Computed values

1. tetragonal Zn3CrZr4 in P4/mmm: DFT-r2SCAN mean interband ε2 from 800 to 2500 nm 32
2. Pd9Au2Bi in P4/mmm: DFT-r2SCAN mean interband ε2 from 800 to 2500 nm 65
3. monoclinic Ga2Au5Cu4 in C2/m: DFT-r2SCAN mean interband ε2 from 800 to 2500 nm 55
4. monoclinic In5Zn2Hf4 in P2/m: DFT-r2SCAN mean interband ε2 from 800 to 2500 nm 34
5. tetragonal SnMgTb in I4/mmm: DFT-r2SCAN mean interband ε2 from 800 to 2500 nm 23
6. trigonal ordered Hf0.75Ti0.25As0.5P0.5 in P3m1: DFT-r2SCAN mean interband ε2 from 800 to 2500 nm 35
7. Y2Zn2Ga3 in Cmcm: DFT-r2SCAN mean interband ε2 from 800 to 2500 nm 28
8. monoclinic AuY3Ge3 in C2/m: DFT-r2SCAN mean interband ε2 from 800 to 2500 nm 33
9. tetragonal Sn3PtCa in I4mm: DFT-r2SCAN mean interband ε2 from 800 to 2500 nm 40
10. NiRh5Ga6 in C2/m: DFT-r2SCAN mean interband ε2 from 800 to 2500 nm 28
11. orthorhombic Co5V3 in Cmmm: DFT-r2SCAN mean interband ε2 from 800 to 2500 nm 41
12. cubic AlZnCuPt in F-43m: DFT-r2SCAN mean interband ε2 from 800 to 2500 nm 16
13. Zr5Pd9P7 in Amm2: DFT-r2SCAN mean interband ε2 from 800 to 2500 nm 30
14. orthorhombic AuPd4 in Immm: DFT-r2SCAN mean interband ε2 from 800 to 2500 nm 45
15. orthorhombic Sn4Ag4Pr3 in Immm: DFT-r2SCAN mean interband ε2 from 800 to 2500 nm 21
16. AgAu6Al2 in C2/m: DFT-r2SCAN mean interband ε2 from 800 to 2500 nm 55
17. orthorhombic Zn4Ca3Ge4 in Immm: DFT-r2SCAN mean interband ε2 from 800 to 2500 nm 15
18. RuIr5Ga6 in Immm: DFT-r2SCAN mean interband ε2 from 800 to 2500 nm 18
19. ScTi2Ni2 in P4/mbm: DFT-r2SCAN mean interband ε2 from 800 to 2500 nm 48
20. orthorhombic Ti3C2N in Immm: DFT-r2SCAN mean interband ε2 from 800 to 2500 nm 9.1
21. tetragonal GaTaMn2 in P4/mmm: DFT-r2SCAN mean interband ε2 from 800 to 2500 nm 25
22. orthorhombic Bi2AlBa in Cmcm: r2SCAN+rVV10 mean interband ε2 from 800 to 2500 nm 13
23. DyCuIn in P-62m: DFT-r2SCAN mean interband ε2 from 800 to 2500 nm 34
24. CaNiSi2 in R-3m: DFT-r2SCAN mean interband ε2 from 800 to 2500 nm 12
25. BaBi2 in C2/m: r2SCAN+rVV10 mean interband ε2 from 800 to 2500 nm 23
26. hexagonal WLaGe3 in P63/mmc: DFT-r2SCAN mean interband ε2 from 800 to 2500 nm 29
27. monoclinic Zr2ScSr3As6 in C2/m: r2SCAN+rVV10 mean interband ε2 from 800 to 2500 nm 12
28. monoclinic ordered Sc3PTe1.5Se0.5 in C2/m: DFT-r2SCAN mean interband ε2 from 800 to 2500 nm 13
29. tetragonal AgPd3La2Sb4 in P-4m2: DFT-r2SCAN mean interband ε2 from 800 to 2500 nm 27
30. rhombohedral AlPd4MgLi2 in R-3m: DFT-r2SCAN mean interband ε2 from 800 to 2500 nm 36
31. Ca3Ir8B6 in Fmmm: DFT-r2SCAN mean interband ε2 from 800 to 2500 nm 23
32. Sc3AgN in I4/mcm: DFT-r2SCAN mean interband ε2 from 800 to 2500 nm 14